Compound	Symmetry	Theory	Bulk resistivity × MFP, directional mean [10⁻¹⁶ Ω m²]	Basal-plane ρλ [10⁻¹⁶ Ω m²]	ρ_0 × λ (∥ c) [10⁻¹⁶ Ω m²]	VRH Poisson's ratio	Longitudinal sound velocity v_l (polycrystalline) [km s⁻¹]	Polycrystalline transverse sound velocity [km s⁻¹]
AgCuSn2	P-3m1	DFT (r2SCAN)	10.04	8.846	13.74	0.325	3.740	1.905